Computed values

compound  system  method  remark  result
amorphous InGaZnO4 of low density (4.75 g/cm³)  O atom (neighbours Zn at 1.82 Å (which has 3 O), In at 2.10 Å (5 O), In at 2.23 Å (5 O); 3.91 Å from the defect) at an O vacancy (charge 0; the missing O was bonded to 3 In and 1 Ga; nearest metals In at 2.0 Å, Ga at 2.0 Å, In at 2.2 Å, In at 2.5 Å and Zn at 3.5 Å)  LAK ΔSCF on r2SCAN geometries  not checked against measurements; a learned potential made the glass  O 1s chemical shift in binding energy, referenced to the average of all O sites in the defect-free film -1.04 eV
methylated amorphous SiO2 as a model for SiOCH, with 2.8 Si–CH3 nm⁻² and 1.4 OH nm⁻²  reaction O-H* + Mo(NMe2)4 → O-Mo(NMe2)3* + HNMe2 (Mo(NMe2)4 = tetrakis(dimethylamido)molybdenum), cell footprint 1.45 nm²  optB88-vdW//r2SCAN+rVV10  r2SCAN+rVV10 missed its lab check on barriers; one patch of a glass that a learned potential made; the slab may have a lower form  activation energy from the adsorbed state 0.10 eV; energy of the transition state with respect to the separated reactants -1.05 eV
thermal ALD of RuSi on Ru/Si-terminated CsCl-type RuSi(110) from Ru(EtCp)2, then SiH2I2  doses: 10 Pa for 2 s then 100 Pa for 10 s, with 5 s purges  a mean-field microkinetic model on rev-vdW-DF2 (worse than guessing on published processes)  this model missed its lab check; growth from the precursor alone may be false; the model has no sink for the precursor's carbon, so any that stays limits growth; some by-products' volatility is assumed; no growth of RuSi, with solid C favoured; that may be false, as this functional puts deposition too far uphill  net areal density of Ru atoms added per cycle at 400 °C 0.00 atoms/nm²; net areal density of Si atoms added per cycle at 400 °C 0.0053 atoms/nm²
(111) surface of molybdenum covered with adsorbed ethylbenzene  1.55 nm² cell, PhEt: ethylbenzene  rev-vdW-DF2  lies above a mixture of thinner and denser layers in rev-vdW-DF2  work function for an areal density of 1.3 adsorbates per nm² 3.43 eV; average net Bader charge on each adsorbate at 1.3 nm^-2 -1.19 e
Ru(0001) (clean surface)  inhibitor layer of methoxytrimethylsilane (bound by SiMe3(OMe) → SiC4H11O* + ½ H2), cell footprint 1.57 nm²  optB88-vdW//r2SCAN+rVV10  r2SCAN+rVV10 missed its lab check on layers' densities and losses; a molecule has in effect broken  differential adsorption reaction energy per molecule, 0.6 → 1.3 molecules/nm² (negative = exothermic) -1.10 eV; differential adsorption reaction energy per molecule, 1.3 → 1.9 molecules/nm² (negative = exothermic) -1.15 eV; differential adsorption reaction energy per molecule, 1.9 → 2.5 molecules/nm² (negative = exothermic) -0.55 eV; differential adsorption reaction energy per molecule, 2.5 → 3.2 molecules/nm² (negative = exothermic) 1.01 eV
a shorted capacitor of tetragonal (P4mm) KNbO3 (001) between Au(001) electrodes  17 cation planes thick, ending in NbO2, fcc Au strained to fit the film, abrupt single-domain model  r2SCAN+rVV10  not checked against measurements; sensitive to the k-mesh; carriers spilled into the film in r2SCAN+rVV10, so barriers and fields reflect a pinned band edge, not the interface  electric displacement D at the film center 20.6 μC cm⁻²
(2,4-dimethylpentadienyl)(ethylcyclopentadienyl)ruthenium adsorbed on hydroxylated monoclinic HfO2(-111), with 2.3 terminal OH and 2.3 bridging OH per nm²  not dissociated, surface concentration 0.76E14 cm-2  ωB97M-V//r2SCAN+rVV10  not checked against measurements  binding energy to the surface (negative if bound) -1.27 eV
fcc Cu Σ3(112)[1-10] symmetrical tilt grain boundary with Si solute  1 solute atom per 0.63 nm²  DFT-PBEsol  only its sign in r2SCAN was checked against measurements  Rice-Wang change in work of separation per solute atom, solute left in its as-cleaved position (negative if embrittling) -0.22 eV
gaseous IrOBr⁻  doublet, anion of: bromooxoiridium  ωB97X-D3(BJ)  a ground state's spin is unsure  harmonic vibrational wavenumber (mode 1 of 3, in increasing order) 101 cm⁻¹; harmonic vibrational wavenumber (mode 2 of 3, in increasing order) 237 cm⁻¹; harmonic vibrational wavenumber (mode 3 of 3, in increasing order) 964 cm⁻¹
interstitial O at the asymmetric 52.2° grain boundary (3 -4 0)/(2 -11 10) (Σ75) in fcc Ir  site ranked 3 of 132 from the most stable by a learned potential, 0.9 solute atoms per nm²  LAK + Landauer transport  the same calculation in r2SCAN missed its lab check on pure metals' clean boundaries  solute-induced increase in specific grain boundary resistance 0.077 fΩ m²; ASR (area-specific resistance) 0.693 fΩ m²; mean reflection coefficient for electrons arriving from the (3 -4 0) grain 58.3 %; mean reflection coefficient for electrons arriving from the (2 -11 10) grain 57.6 %; ballistic Landauer conductance per unit area 0.8366 ×10¹⁵ S/m²
layered h-GaN (constrained flat) doped with 4.17 cat.% Be and with O on 4.17% of the anion sites  zero stress, one Ga46Be2N46O2 special quasirandom structure (SQS)  DFT (LDA)  not checked against measurements  cell parameter a 3.256 Å; unit-cell edge c 4.703 Å
Bi_6 on H-terminated Si(100)-(2×1), one H per dimer atom  most favorable adsorption geometry found, cluster unreacted with the surface  HSE06+D3(BJ)//r2SCAN+rVV10  the same calculation in r2SCAN+rVV10 missed its lab check; rests on an intact structure that is metastable against reacting with the surface  island binding energy per atom with respect to well-separated adatoms (> 0 if bound) 1.85 eV